Simulation summary

| Formula | Space group | Case | Functional | Magnetic moment of Os at the transition state [μB] | Saddle-point relaxation volume [Å³] | Nearest osmium-silicon distance at the transition state [Å] | Nearest osmium-tungsten distance at the transition state [Å] |
|---|---|---|---|---|---|---|---|
| tungsten disilicide (WSi2) | #139 | diffusion of interstitial Os | r²SCAN | 0 | 25.4 | 2.41 | 2.68 |